Simulation summary

compound; symmetry; case; method; remark; result
surface obtained by adding 8.4 F atoms per nm² to the bare (100) face of TiN; -; recoil ejection of TiF from the surface, TiF launched as a whole with 10.97 eV along the outward normal, its Ti having 5 bonds to surface N and lying 1.77 Å below the outermost atom, 0.71 nm² surface cell, T = 0 K, single trajectory; r²SCAN molecular dynamics; -; "magnetisation integrated within the TiF group's atomic spheres at t = 9.38 fs 0.00 Bohr magnetons; magnetisation integrated within the TiF group's atomic spheres at t = 19.57 fs 0.78 Bohr magnetons; magnetisation integrated within the TiF group's atomic spheres at t = 30.59 fs 1.13 Bohr magnetons; magnetisation integrated within the TiF group's atomic spheres at t = 43.28 fs 1.60 Bohr magnetons; magnetisation integrated within the TiF group's atomic spheres at t = 55.18 fs 1.74 Bohr magnetons; magnetisation integrated within the TiF group's atomic spheres at t = 70.03 fs 1.72 Bohr magnetons"
α-cristobalite SiO2(101) with 4.9 single silanols per nm²; -; "O atom (in C6H16O4V; bonded to H and V; accepting 2 H bonds from O, donating an H bond to O; one of 2 alike) of the adsorbed product of the step O-VO(OiPr)2* + H2O → O-V(OH)2(OiPr)2* (earlier: VO(OiPr)3 binds at O-H and loses OiPr as iPrOH), coverage 0.61 per nm²"; HSE06 ΔSCF on r²SCAN+rVV10 geometries; "its lab check passed, but had no case like this; the product may have lower forms"; "binding energy Eb of the oxygen 1s level with respect to the vacuum level of the surface without adsorbates (calibrated to one measured line) 537.23 eV; O 1s core-level shift with respect to the substrate line -0.72 eV"
silicon monovacancy near the interface of Al2O3 with the (001) face of silicon; -; in Si, 4.6 Å from interface 1 (upper Si(001) face in contact with Al2O3), site coordinated by 4 Si; HSE06; "one site in one model; a metastable level; a nearby site is lower; a lower state of another sort isn't counted; includes a wider rearrangement of the stack; not converged with the cell's size; this method missed its lab check"; "ε(0/-1) − E_VBM, Si 1.08 eV; EC − Et (0/-1, Si) 0.05 eV; (0/-1) charge transition level above the VBM of amorphous Al2O3 3.28 eV; Ec − E(0/-1), amorphous Al2O3 2.16 eV"
the reaction Mo(C6H6)2* → Mo(C6H6)* + C6H6* on Mo(110) precovered with 1.1 C6H6 per nm²; -; 1.75 nm² cell; optB88-vdW//rev-vdW-DF2; "the same calculation in rev-vdW-DF2 missed its lab check on clean surfaces' barriers; the barrier may be too high, as the path starts above the reactants' lowest state; a lower path, on which other bonds change too, may exist; the path may rise further; any barrier to entering the layer is left out; only an estimate, as no saddle converged"; ETS relative to the gas-phase reactant -0.05 eV
gaseous SnH2(tBu); -; name: (tert-butyl)dihydridotin; binary-encounter-Bethe (BEB) theory on Hartree-Fock orbitals with an ωB97M-V threshold; this method missed its lab check; maximum total electron-impact ionization cross section 15.6 Å²
tetragonal strontium titanium trioxide; -; substitutional silver impurity at the titanium site, total magnetic moment 2 μB for q = -1 and 1 μB for q = -2; HISS + one-dimensional multiphonon theory with HSE06 coupling; "depends on the cell's size; may include a distortion of the host itself; other routes probably dominate; depends on where the coupling is taken; such values missed their lab check badly, and real capture can be far faster"; hole-capture cross section of the -2 charge state at 300 K, direct multiphonon process 1.9e-17 cm²
amorphous In-Ga oxide (In:Ga = 1:1); -; "O atom (bonded to 1 In and 2 Ga; 3.65 Å from the defect) at interstitial H (charge +1; as a hydroxyl; nearest metals In at 2.5 Å, Ga at 2.5 Å, Ga at 2.7 Å, Ga at 3.1 Å and Ga at 3.1 Å)"; r²SCAN; "such values missed their lab check; a learned potential made the glass; includes a lasting rearrangement of the glass"; "nuclear quadrupole coupling constant C_Q of ¹⁷O 5.62 MHz; asymmetry parameter of the nuclear quadrupole interaction 0.33"
hafnium zirconate (HfZrO4); Pc, monoclinic; yttrium–vacancy complex (Y_Hf–V_O), ordered phase of the alloy, minimum-energy defect configuration at each q; HSE06; not checked against measurements; relaxation volume ΔV_rel of the 0 charge state 4.4 Å^3
Al8SbAs7; F-43m, cubic; substitutional germanium impurity at the antimony site, chemically ordered alloy; DD-RSH-CAM; -; "d_min(Ge–Al), q = 0 2.43 Å; Ge displacement from the ideal lattice site, charge state 0 0.07 Å; d_min(Ge–Al), q = -1 2.41 Å; Ge displacement from the ideal lattice site, charge state -1 0.01 Å"
amorphous 4:1:1 indium-gallium-zinc oxide; -; "In atom (bonded to 6 O; 3.22 Å from the defect) at interstitial H (charge +1; as a hydroxyl; nearest metals In at 2.4 Å, In at 2.6 Å, In at 2.7 Å, Ga at 2.8 Å and Ga at 2.8 Å)"; r²SCAN; "such values missed their lab check, which had only other elements; a learned potential made the glass; includes a lasting rearrangement of the glass"; "¹¹⁵In quadrupolar coupling constant C_Q -240 MHz; asymmetry parameter of the nuclear quadrupole interaction 0.37"
β-ZrF4(100) with one added ZrF4 unit; -; added Zr atom (originally bonded to 6 F) carrying 2 CH3CN, lateral cell area of 1.54 nm²; r²SCAN+rVV10; -; "Bader atomic charge of Zr 2.87 e; total Bader charge on the ligands 0.21 e; displacement of the Zr atom toward the vacuum 0.04 Å; bond length from the Zr atom to its nearest bonded surface atom 2.04 Å; number of remaining Zr–surface bonds 4"
rearranged form of bare monoclinic HfO2(001), then modified (added HCl: 0.9 per nm²); -; recoil ejection of HfCl from the surface, outward-normal kick to the whole HfCl group incl. shared ligands, 5 Hf-O and 1 Cl-Hf bonds to the surface, Hf 1.97 Å below the highest atom, 1.06 nm² cell, 0 K; r²SCAN; -; average QTAIM charge of the O atoms directly bonded to it before the impulse -1.28 e
gallium monoarsenide (GaAs); -; vacancy–hydrogen complex (V_Ga–H_i), total magnetic moment 1 μB for q = -1 and 0 μB for q = -2; DD-r²SCAN + one-dimensional multiphonon theory with HSE06 coupling; "from an extrapolated curve; other routes probably dominate; such values missed their lab check badly, and real capture can be far faster"; hole-capture cross section of the -2 charge state at 300 K, direct multiphonon process 4.4e-18 cm²
nickel segregated at the Mo(110)∥Ru(0001) coincidence interface; -; one impurity atom per 1.05 nm², near-coincidence match of 15:16 surface cells, in-plane rotation 24.7°, misfit accommodated by straining the ruthenium 3% and 0.9%; r²SCAN; "not checked against measurements; an idealized interface, with no sites tried inside the Ru"; segregation energy at the most stable site, relative to a substitutional site in bulk Mo (negative = favorable segregation) -0.76 eV
alpha-Al2O3; R-3c; W on Al's site, net spin 1 μB at charge -2 and 0 μB at charge -3; r²SCAN; "one charge is never the lowest (negative U); a lower state was found"; "mass-weighted structural difference ΔQ = (Σ mi ΔR_i²)^½ between charge states -2 and -3 4.43 amu^½ Å; ΔR_max between charge states -2 and -3 0.62 Å"
Langmuir–Hinshelwood step CoCl2* + H* → CoCl* + HCl* on H-precovered (10.8 H per nm²), Si-terminated CoSi2(111); -; simulation cell of 1.12 nm² in the surface plane; harmonic transition-state theory on r²SCAN+rVV10//rev-vdW-DF2; "the same calculation in rev-vdW-DF2 missed its lab check on clean surfaces' barriers; the layer rearranges into a higher form than its reference, and a lower one may exist; the barrier may be too low, as DFT didn't follow the whole path"; "base-10 logarithm of the per-site forward rate constant in s⁻¹ at 200 °C and unit coverages -1.4; base-10 logarithm of the per-site forward rate constant in s⁻¹ at 300 °C and unit coverages 1.2; base-10 logarithm of the per-site forward rate constant in s⁻¹ at 400 °C and unit coverages 3.1; log10 of the reverse rate coefficient in s⁻¹ per surface site at 300 °C, for unit coverages of the reacting species 9.4"
Nb(CH3)3Cl2···N2H4 precursor complex on the gas-phase protolysis pathway to Nb(NH2NH)(CH3)3Cl + HCl; -; S = 0; ωB97X-D3(BJ); -; "H-Cl internuclear distance for the bond formed in going from reactants to products 2.65 Å; H-Cl MBO (bond formed on reaction) 0.02"
reaction Ir(EtCp)(cod)* → Ir(cyclo[CCH2CH2CHCHCH2CH2CH])(EtCp)* + H* on Ir(211) precovered with 1.1 (EtCp) per nm²; -; 1.82 nm² cell, cod: 1,5-cyclooctadiene; r²SCAN+rVV10//rev-vdW-DF2; "the same calculation in rev-vdW-DF2 missed its lab check on clean surfaces' barriers; the barrier may be far too high, as the path may not begin at the reactant's lowest pose; the layer rearranges into a higher form than its reference, and a lower one may exist; the search may have missed a lower arrangement of the layer; the clean surface was searched harder than the layer"; ΔΔE_TS (covered − clean, each vs. gas phase) 1.18 eV
amorphous 3:1:2 indium-gallium-zinc oxide; -; O atom (neighbours Zn at 1.92 Å (which has 4 O), In at 2.03 Å (5 O), In at 2.11 Å (6 O)), defect-free, melt-quenched sample 6, broadened by 1 eV, energy scale aligned to the experimental peak of ZnO; r²SCAN with half a core hole; "not checked against measurements; a learned potential made the glass"; "O K-edge absorption cross section at the 1st of 2 peaks 0.83 Mb; O K-edge XAS peak cross-section (peak 2 of 2) 1.03 Mb"
Co 4-mer on clean Si(100) reconstructed p(2×2) with buckled dimers; -; minimum-energy configuration found, non-reacted with the surface; rev-vdW-DF2; "the same calculation in r2SCAN+rVV10 missed its lab check; an atom lies within the surface; the intact adatom is only metastable; rests on an intact structure that is metastable against reacting with the surface; its magnetic state differs between methods; the flat form isn't level"; Eb/n relative to isolated adatoms (positive = attractive) 0.45 eV
surface obtained by adding 4.7 HF units per nm² to clean Ge(100) with p(2×2) dimer buckling; -; recoil ejection of F from the surface, single recoil event of 5.554 eV, outermost F knocked outward at 0° to the surface normal, 1 F-Ge bond to the substrate, 1.28 nm² supercell at 0 K; r²SCAN molecular dynamics; -; "out-of-plane kinetic energy of the fluorine atom at 7.55 fs 4.09 eV; out-of-plane kinetic energy of the fluorine atom at 16.39 fs 2.61 eV; out-of-plane kinetic energy of the fluorine atom at 26.89 fs 1.71 eV; out-of-plane kinetic energy of the fluorine atom at 40.39 fs 1.23 eV; out-of-plane kinetic energy of the fluorine atom at 55.39 fs 0.99 eV"
cleavage of Si-O in Si(C6H5)(OH)2-OSiH3(aq) under acid hydrolysis by H3O⁺, cluster model of a low-k dielectric film or silane monolayer; -; 3 extra explicit H2O, [etchant] = 1 M, associative pathway; ωB97M-V/SMD//B3LYP-D4; "this method missed its lab check; the change with temperature is unreliable; probably too high, as the hydronium must stay beside the bond"; "ΔG‡ at 80 °C (maximum rise in G from the reactants or any prior minimum) 91.0 kJ mol⁻¹; base-10 logarithm of the per-bond Eyring rate in s⁻¹ at 80 °C and an etchant concentration of 1 mol L⁻¹ -0.6; ΔG‡ at 160 °C (maximum rise in G from the reactants or any prior minimum) 107.1 kJ mol⁻¹; base-10 logarithm of the per-bond Eyring rate in s⁻¹ at 160 °C and an etchant concentration of 1 mol L⁻¹ 0.0"
am-InGaZnO4; -; "O atom (bonded to 2 In and 2 Ga; 3.61 Å from the defect) at an O vacancy with one H 3.5 Å away (charge -1; as H on metal; the missing O was bonded to 3 In and 1 Ga; the metals nearest to the vacant site are In at 1.6 Å, In at 1.8 Å, In at 2.2 Å, Zn at 3.5 Å and Ga at 3.6 Å)"; r²SCAN; "such values missed their lab check; a learned potential made the glass; metals trap two of the electrons, and in HSE06 such forms are almost never as stable as charge +1; the sign means little, as η is near 1"; "nuclear quadrupole coupling constant C_Q of ¹⁷O 1.34 MHz; asymmetry parameter of the nuclear quadrupole interaction 0.93"
amorphous Ga-Zn oxide (Ga:Zn = 1:5); -; Zn atom (bonded to 4 O at 1.91 to 2.02 Å), defect-free, quenched sample 5; LAK on r²SCAN geometries; "such values missed their lab check; a learned potential made the glass; the sign means little, as η is near 1"; ⁶⁷Zn C_Q -22.2 MHz
clean InAs(110) with adsorbed WF6; -; molecularly adsorbed at 0.64 per nm²; r²SCAN+rVV10; this method missed its lab check; adsorption energy E_ads (negative = exothermic) -0.66 eV
Pd on Ru's site in amorphous Ru50Ti50; -; mean over sites; RPBE on r²SCAN geometries; "not checked against measurements; a learned potential made the glass; sites were chosen for an easy hop of the host's atom"; "vacancy binding energy, Eb, with a neighbouring Ru vacancy (positive if attractive) 0.06 eV; migration barrier into a neighboring Ru vacancy 0.40 eV"
Lu2Ni2Al; Immm; -; r²SCAN+SOC; not checked against measurements; "square of the intraband plasma energy along the a axis 30.9 eV²; squared Drude plasma frequency (ħω_p)² along b 7.54 eV²; squared Drude plasma frequency (ħω_p)² along c 16.1 eV²"
the gas-phase abstraction Ga(C2H5)3 + F → Ga(C2H4)(C2H5)2 + HF; -; -; ωB97X-D3(BJ); -; "length of the reacting C–H bond in the first reactant 1.10 Å; C–H Mayer bond order in the first reactant (reacting bond) 0.97; Hirshfeld partial charge on the Ga atom of the first reactant 0.50 e; Hirshfeld atomic charge of the carbon at the reaction centre in the first reactant -0.13 e"
amorphous In2O3 with an O vacancy; -; 180-atom cell, configuration 1; HISS; "a learned potential made the glass; not checked against measurements; corrected for the glass's own relaxation; a lower path may be missing"; long-range diffusion barrier relative to the most stable site, q = +2 1.17 eV
gaseous LaCl2(OEt)⁻; -; doublet, anion of: dichloro(ethoxo)lanthanum; ωB97X-D3(BJ); -; zero-point energy EZP 1.930 eV
oxygen vacancy in amorphous mixed In–Mg oxide, metal ratio In:Mg = 5:1; -; EF − E_CBM = 0, Δμ = 0 with respect to ½O2; HSE06 (relaxed in HSE06); "a learned potential made the glass; not checked against measurements; some of its traps are shallow in r2SCAN, and may ionise in a larger cell"; SD of E_form over sites (charge state 0) 0.39 eV
clean β-Ga2O3(010) surface; -; "surface Ga atom (bonded to 3 O, and to Cl of the adsorbate; 0.1 Å below the adsorbate-free surface's top heavy atom; one of 4 alike) beside reacted SiCl4 (split into Cl2Si (on O) and 2 × Cl (on Ga)), coverage 0.73 × 10¹⁴ cm⁻²"; HSE06 ΔSCF on r²SCAN+rVV10 geometries; "its lab check passed, but had no case like this; the surface is metastable, as it has a lower form; its calibration, in a metal, may not carry over; other products may be lower"; binding energy Eb of the gallium 2p3/2 level with respect to the vacuum level of the surface without adsorbates (calibrated to one measured line) 1123.63 eV